First-principles data

* trigonal LaH2I (space group No. 164), ultrathin sheet, thickness of 2 layers: rVV10 energy of cleavage 0.29 J m-2
* rhombohedral ordered MoSe1.75S0.25 (space group No. 160), ultrathin sheet, 1 ML: rev-vdW-DF2 energy of cleavage 0.34 J m-2
* trigonal CeH2P2O6 (space group No. 164), ultrathin sheet, thickness of 2 layers: r²SCAN+D3(BJ) energy of cleavage 0.29 J m-2
* hexagonal TiTe2 (space group No. 186), ultrathin sheet, thickness of 4 layers: r²SCAN+D3(BJ) energy of cleavage 0.42 J m-2
* rhombohedral Ta2Cr2O11 (space group No. 166), ultrathin sheet, 1 ML: r²SCAN+D3(BJ) energy of cleavage 0.38 J m-2
* rhombohedral CdBr2 (space group No. 166), ultrathin sheet, thickness of 2 layers: DFT-LDA energy of cleavage 0.21 J m-2
* Bi2S2Te (space group R-3m), sheet, 3 layers: rVV10 energy of cleavage 0.40 J m-2
* Hf2SnSe6 (space group P-31m), sheet, 1 layer: r²SCAN+D3(BJ) energy of cleavage 0.31 J m-2
* Ag2TcBr6 (space group R-3), sheet, 1 layer: rVV10 energy of cleavage 0.35 J m-2
* monoclinic ordered Hf0.5Ti0.5S2 (space group No. 12), ultrathin sheet, 1 ML: rVV10 energy of cleavage 0.39 J m-2
* monoclinic Ta5S8 (space group No. 12), ultrathin sheet, 1 ML: r²SCAN+D3(BJ) energy of cleavage 0.53 J m-2
* Bi3SbGa2Te9 (space group Cm), sheet, 1 layer: r²SCAN+rVV10 energy of cleavage 0.28 J m-2
* In4Se3S (space group P2/m), sheet, 2 layers: HSE06+D3 energy of cleavage 0.19 J m-2
* tetragonal Ni5GeS2 (space group No. 139), ultrathin sheet, 1 ML: rVV10 energy of cleavage 0.57 J m-2
* monoclinic KOsOCl4 (space group No. 12), ultrathin sheet, thickness of 2 layers: rVV10 energy of cleavage 0.30 J m-2
* monoclinic WMoSSe3 (space group No. 11), ultrathin sheet, 1 ML: PET-MAD-S 1.6+D3(BJ) (machine-learned potential) energy of cleavage 0.43 J m-2
* monoclinic Mo2SSeTe2 (space group No. 8), ultrathin sheet, thickness of 4 layers: r²SCAN+D3(BJ) energy of cleavage 0.48 J m-2
* triclinic Te2O3F2 (space group No. 2), ultrathin sheet, thickness of 2 layers: rVV10 energy of cleavage 0.66 J m-2
* orthorhombic TaWS4 (space group No. 59), ultrathin sheet, thickness of 3 layers: rVV10 energy of cleavage 0.50 J m-2
* monoclinic WMoS3Se (space group No. 8), ultrathin sheet, 1 ML: r²SCAN+D3(BJ) energy of cleavage 0.45 J m-2
* trigonal HfSn2S6 (space group No. 162), ultrathin sheet, thickness of 2 layers: rVV10 energy of cleavage 0.35 J m-2
* orthorhombic SrThBr6 (space group No. 51), ultrathin sheet, thickness of 2 layers: PET-OMat-S+D3(BJ) (machine-learned potential) energy of cleavage 0.23 J m-2
* monoclinic TaMoSe4 (space group No. 6), ultrathin sheet, thickness of 3 layers: rVV10 energy of cleavage 0.52 J m-2
* trigonal SrH2S2 (space group No. 164), ultrathin sheet, thickness of 4 layers: r²SCAN+D3(BJ) energy of cleavage 0.26 J m-2